DFT results

rutile GeO2 [P42/mnm], Sc on Ge's site, charge 0, spin 1/2, about Cs symmetry, nucleus: O with 3 Ge at 1.89 to 1.91 Å, 2.61 Å from the atom with the most spin, mean of 2 alike | HSE06 | ¹⁷O A_iso: -5.51 MHz | anisotropic part b of the ¹⁷O hyperfine interaction (A∥ = a_iso + 2b): -7.09 MHz | ¹⁷O quadrupole coupling constant: 7.55 MHz | η_EFG: 0.16 | N↑ − N↓ in the atom's Voronoi cell: 0.037 electrons | s-projected spin magnetization within the atom's PAW sphere: 0.001 electrons
rock salt zirconium nitride, diffusion of the Ni_Zr-v_Zr complex, path: the lowest for long-range travel | RPBE (remark: a rival form or path lies close; not checked against measurements) | lowest eigenvalue of the saddle-point elastic dipole tensor relative to the orientation-averaged ground state (positive for lattice expansion): 2.4 eV | middle principal value of the elastic dipole difference between the transition state and the orientational average of the ground state, positive for expansion: 5.7 eV | maximum eigenvalue of the elastic dipole difference P_saddle − ⟨P_gs⟩, with ⟨ ⟩ the average over orientations (positive = expansive): 16.6 eV
gas-phase ligand exchange Hf(N(CH3)2)3Cp + AlCl3 → Hf(N(CH3)2)3Cl + AlCpCl2 | transition-state theory with Eckart tunneling on PW6B95-D3(BJ)//ωB97X-D3(BJ) (remark: not checked against measurements; overstated, as the saddle lies below the reactants; the pair may be trapped as a complex) | log10 k at 100 °C (high-pressure limit, k in cm³ molecule⁻¹ s⁻¹): -10.1 | log10 k at 200 °C (high-pressure limit, k in cm³ molecule⁻¹ s⁻¹): -10.1 | log10 k at 300 °C (high-pressure limit, k in cm³ molecule⁻¹ s⁻¹): -10.9 | log10 k at 400 °C (high-pressure limit, k in cm³ molecule⁻¹ s⁻¹): -11.8
amorphous Si3N4 with NH2 and NH surface densities of 4.3 and 4.3 nm⁻², respectively, C atom (in a molecule with no bond to the surface; bonded to 2 O and C) of intact adsorbed acetic acid, coverage 0.86 × 10¹⁴ cm⁻² | HSE06 ΔSCF on r²SCAN+rVV10 geometries (remark: its lab check passed, but had no case like this; one small patch, and a learned potential made the glass; the surface is metastable, as it has a lower form; less sure, as electrons probably drifted into a level that the hole pulls down) | BE(C 1s) relative to E_vac of the surface prior to adsorption (single-line experimental calibration): 293.19 eV
palladium [Fm-3m], migration of the I interstitial, in 1 bar HI + 1 bar H2, dilute limit assumed, compound phases excluded | PBEsol + harmonic transition-state theory on rescaled r²SCAN geometries and vibrations (remark: not checked against measurements; run without spin, though r2SCAN would give the crystal moments; the small cell strains the interstitial, raising its energy; the small cell strains the saddle, raising its energy; one saddle of the network is mostly a move of host atoms, with an assumed prefactor) | base-10 logarithm of the permeability in atoms per meter per second at 100 °C: -52.2 | base-10 logarithm of the permeability in atoms per meter per second at 400 °C: -20.9 | base-10 logarithm of the permeability in atoms per meter per second at 800 °C: -6.3
glassy Ga2O3, O atom (bonded to 3 Ga; 3.87 Å from the defect) at an O vacancy (charge +2; the missing O was bonded to 3 Ga; nearest metals Ga at 2.1 Å, Ga at 2.2 Å, Ga at 3.0 Å, Ga at 3.1 Å and Ga at 3.3 Å) | HSE06 on r²SCAN geometries (remark: such values missed their lab check; a learned potential made the glass) | C_Q (e²qQ/h) of ¹⁷O: 6.09 MHz
tetragonal P4mm PbZr0.5Ti0.5O3(001) ferroelectric capacitor with Cu(001) electrodes under short-circuit boundary conditions, 16 cation planes thick, ending in (Zr,Ti)O2 below and PbO above, ordered alloy, fcc Cu strained to fit the film, single domain, polarized away from the top interface, at the interface that the polarization points toward | r²SCAN+rVV10 (remark: not checked against measurements; an interface reacted) | interfacial Zr–Cu contact density (Zr in the film, Cu in the electrode): 15.7 per nm² | shortest Zr(film)–Cu(electrode) distance: 2.58 Å | mean separation of film Zr and electrode Cu atoms in contact across the interface: 3.22 Å | interfacial Ti–Cu contact density (Ti in the film, Cu in the electrode): 12.6 per nm² | shortest Ti(film)–Cu(electrode) distance: 2.91 Å | mean separation of film Ti and electrode Cu atoms in contact across the interface: 2.93 Å
β2 phase of the otherwise clean InAs(001)-(2×4) surface, reaction H2(g) + Cl* → H* + HCl(g) (exchange with a surface group; the molecule's H atom bonds to the surface group's Cl atom, and the rest of the molecule stays on the surface) at a surface In atom at the trench's edge, H on an adjacent As, 2.96 nm² surface cell | r²SCAN+rVV10 | transition-state interatomic distance of the H–Cl bond made in the reaction: 1.54 Å | R(H-H) in the transition-state geometry, bond broken: 1.02 Å | TS bond length of the In–Cl bond that is cleaved: 3.68 Å | ν_i(TS), lower bound: 129 cm^-1
niobium disilicide [P6_222], C40-type structure | RPBE | a: 4.832 Å | unit-cell parameter c: 6.639 Å; vs experiment: a = 4.79, c = 6.583 Å (hexagonal, powder, X-ray diffraction)
clean Ge(100)-p(2×2) with buckled dimers, F atom (bonded to C; one of 6 alike) of intact adsorbed hexafluoroacetylacetone (enol), coverage 0.78 × 10¹⁴ cm⁻² | PBEsol ΔSCF on r²SCAN+rVV10 geometries (remark: its lab check passed, but had no case like this) | BE(F 1s) relative to E_vac of the surface prior to adsorption (single-line experimental calibration): 692.19 eV
AlBrCl3* → AlBrCl2* + Cl* step on Al-terminated D0₂₃-ZrAl3(110) | harmonic transition-state theory on rev-vdW-DF2 (remark: this method missed its lab check on barriers; only an estimate, as no saddle converged; a reactant or product has no intact minimum) | log₁₀(k_−1/s⁻¹), reverse step, per site with θ = 1 for each reacting adsorbate, T = 300 °C: 8.6
the reaction CCCHCHCO* → CHCHCC* + CO* on Ir(100) | r²SCAN+rVV10//rev-vdW-DF2 (remark: not checked against measurements) | energy of reaction with all species adsorbed separately: -1.01 eV
amorphous mixed oxide of indium, gallium and zinc in the atomic proportions 1:2:1, In atom (neighbours O at 2.04, 2.05, 2.24, 2.28 and 2.56 Å; H at 1.97 Å; nearest metal Zn at 3.03 Å; 1.97 Å from the defect) at an O vacancy holding one H (charge 0; as H on metal; the missing O was bonded to 1 In, 2 Ga and 1 Zn; nearest metals Ga at 1.8 Å, In at 1.9 Å, Zn at 2.6 Å, Ga at 2.6 Å and In at 3.6 Å) | HSE06 on r²SCAN geometries (remark: a learned potential made the glass; this form is never the stable one in HSE06) | s-projected atomic spin population (PAW sphere): 0.003 electrons | l = 1 projected spin population in the atom's PAW augmentation sphere: 0.008 electrons | d contribution to the atomic spin moment inside the PAW sphere: 0.004 electrons
amorphous mixed oxide of indium, gallium and zinc in the atomic proportions 1:3:2, O atom (bonded to 2 Ga and 1 Zn; 3.60 Å from the defect) at an O vacancy (charge +2; the missing O was bonded to 2 Ga; nearest metals Ga at 1.6 Å, Ga at 2.7 Å, Zn at 2.8 Å, Ga at 3.1 Å and In at 3.5 Å) | LAK on r²SCAN geometries (remark: such values missed their lab check; a learned potential made the glass; includes a lasting rearrangement of the glass) | C_Q (e²qQ/h) of ¹⁷O: 4.23 MHz
vanadium nitride [P-6m2], calcium impurity atoms dissolved, Δμ_i ≤ 0 and vacancy E_f ≥ 0 as the only bounds on the rich limits, no limits from other compounds | PBEsol on r²SCAN geometries (remark: the same calculation in r2SCAN missed its lab check; a structure wasn't relaxed in its final electronic state; this route is in doubt) | equilibrium activation energy Q for diffusion via V vacancies in the V-rich limit, measured from its lowest-energy site: 6.67 eV | equilibrium activation energy Q for diffusion via V vacancies in the N-rich limit, measured from its lowest-energy site: 3.91 eV
zinc blende ZnSe [F-43m], Pd replacing Zn (PdZn) | DD-RSH-CAM | spectral width of the emission at T = 300 K (h⁺ capture, initial q = -1): 0.29 eV
the reaction SiF4* → SiF3* + F* on Si-terminated tetragonal WSi2(112) precovered with 9.6 F per nm², 1.24 nm² cell | optB88-vdW//rev-vdW-DF2 (remark: not checked against measurements; the surface itself rearranges; the layer rearranges into a higher form than its reference, and a lower one may exist; an adsorbed state may be short-lived; may include a further rebuilding of the surface) | energy of reaction with all species adsorbed separately: 0.84 eV
amorphous SiOₓ with x = 1.5 (modelled as Si44O66), one N2 molecule, at one cell's lowest site, centred 3.29 Å from the nearest atom of the undisturbed glass, closest contact N to O 3.18 Å | r²SCAN on r²SCAN+rVV10 geometries (remark: not checked against measurements; the glass is a bond-switching model) | incorporation energy relative to the isolated gas species (negative if bound): -0.10 eV
SiH2SiH2* → 2 SiH2* on Si/Ti-terminated Ti5Si3(0001) | harmonic transition-state theory on r²SCAN+rVV10//rev-vdW-DF2 (remark: the same calculation in rev-vdW-DF2 missed its lab check on barriers; run without spin, with rev-vdW-DF2's change with spin added; the program warned about an electronic state) | log₁₀ of the forward rate constant k_f (s⁻¹) at 200 °C: 4.1 | log₁₀ of the forward rate constant k_f (s⁻¹) at 300 °C: 5.7 | log₁₀ of the forward rate constant k_f (s⁻¹) at 400 °C: 6.8 | log₁₀(k_−1/s⁻¹), reverse step, per site with θ = 1 for each reacting adsorbate, T = 300 °C: 1.1
(2×1)-reconstructed diamond(100), dimer atoms each terminated by one F, etch step (*C)2(*CF)CF + HF(g) → (*C)2CF2 + *CHF (HF breaking the C-C dimer bond), simulation box with 1.01 nm² in-plane area | r²SCAN+rVV10 | ZPE(TS) − ZPE(adsorbed reactant): 0.04 eV | ΔZPE (separated reactants → TS): 0.06 eV | zero-point energy term in the adsorption energy of the pre-reaction complex: 0.01 eV | vibrational zero-point correction to the product energy with respect to the infinitely separated reactants: 0.21 eV
bare rutile SnO2(110), ordered monolayer of the sulfonic acid C6H6O3S (R-SO3H → RSO3* + H*, R = phenyl, H* on a surface anion) | r²SCAN+rVV10 on rev-vdW-DF2 geometries (remark: not checked against measurements; sensitive to the slab's thickness; a small difference, which magnifies errors; at one density or more, not every molecule is bonded to the surface) | grafting energy per additional molecule between grafting densities of 3.11 and 4.66 nm⁻² (negative = favourable): -1.1 eV
the second transition state in the aqueous cleavage of the V-O bond of VO(OH)2-OVO(OH)2 (a cluster model of V2O5) by HCl, 3 further explicit waters, etchant at 1 mol/L, its parts already together, a path on which the metal first binds the new group; at this point: H transfer | B3LYP-D4/C-PCM | V–O distance to the leaving group: 1.827 Å | imaginary frequency (absolute value): 676 cm^-1
Zr atom inserted into amorphous Ni55W45, largest-void insertion with ionic relaxation, mean of the per-site values | PBEsol on r²SCAN geometries (remark: the same calculation in r2SCAN missed its lab check; a learned potential made the glass; other atoms move most in some hops; single hops understate the barrier to diffusion) | lowest single-hop migration barrier: 2.81 eV
KTaO3 [Pm-3m], cubic perovskite structure, in tension along [111], other stresses relaxed | r²SCAN (remark: run without spin, though a magnetic state lies lower at the highest stress) | separation of the potassium–oxygen neighbours most extended by the load at 0% applied tensile strain: 2.822 Å